First-principles data

Task: estimate the PET-OMat-S (machine-learned potential) result for Au6AgBi5In4 (Fmmm).
Answer: volume per atom 24.0 Å³/atom

Task: estimate the HSE12s result for the (100) surface of CoNiInSb (P21) (9.7 Å film).
Answer: WF 4.44 eV

Q: What does WC give for the (010) surface of Ag1 Pd3 Te1 (P2₁/m) (t_film = 7.1 Å)?
A: The WF is 4.78 eV.

Q: What does DFT (PBEsol) give for the (11-20) surface of Gd1 Na1 Se2 (R-3m) (t_film = 4.1 Å)?
A: The surface energy is 0.62 J/m2.

Q: What does BEEF-vdW give for C8 Si7 Ta1 (R3m)?
A: The density of states N(E) averaged over approximately EF ± 0.4 eV is 0.133 states/eV per atom.

Q: What does MACE-MPA-0 (machine-learned potential) give for HfTi3Ni4Si4 (P-43m)?
A: The enthalpy of formation is -0.72 eV per atom.

Q: What does hybrid DFT (HSE06) give for an Au_Ge center in Ge3 Ti5 (P6₃/mcm) (site fraction 1/12)?
A: The density of states N(E) averaged over approximately EF ± 0.4 eV is 0.441 states/eV per atom.

Q: What does r2SCAN+rVV10 give for Al5 As4 Bi1 (I-4)?
A: The calculated energy gap is 1.53 eV.

Task: estimate the BLYP result for the (11-20) surface of P1 Pd1 Sr1 (P6₃/mmc) (t_film = 10.2 Å) (remark: doubtful: it includes the strain energy of another functional's geometry).
Answer: surface energy 0.74 J/m2

Task: estimate the MACE-MPA-0+D3(BJ) (machine-learned potential) result for a two-dimensional crystal of Al1 In2 Se3 (P1) (number of layers: 1).
Answer: cleavage energy 0.24 J/m2

Task: estimate the hybrid DFT (HSE06) result for a Cd_Mn center in Fe2 Mn3 Si3 (P6₃/mcm) (site fraction 1/12).
Answer: density of states N(E) averaged over approximately EF ± 0.4 eV 0.271 states/eV per atom, spin polarization near the Fermi level -32.70 %, total magnetic moment per cell 50.65 Bohr magnetons and largest local magnetic moment (spin contribution) 3.627 Bohr magnetons

Q: What does optB88-vdW give for the (100) surface of Co3 Mo1 (Pmmn) (t_film = 4.0 Å)?
A: The density of states N(E) averaged over approximately EF ± 0.2 eV is 1.190 states/eV per atom, the spin polarization near the Fermi level is -39.21 % and the largest local magnetic moment (spin contribution) is 0.994 Bohr magnetons.